Calculated properties

[DFT-r2SCAN] amorphous InGaZnO4 quenched at 3 K/ps, O atom (bonded to 1 Ga and 2 Zn; 3.39 Å from the defect) at interstitial H (charge +1; as a hydroxyl; nearest metals Ga at 2.3 Å, Zn at 2.4 Å, Zn at 2.5 Å, Ga at 2.6 Å and Zn at 3.2 Å) (remark: not checked against measurements; a learned potential made the glass; without the cell's charged background, about 0.2 eV higher per unit of positive charge; with the core hole its sign may differ): initial-state O 1s binding-energy shift (relative to its element's mean in the defect-free film) = -0.07 eV, initial-state O 1s binding-energy shift (relative to the same atom without the defect) = -0.01 eV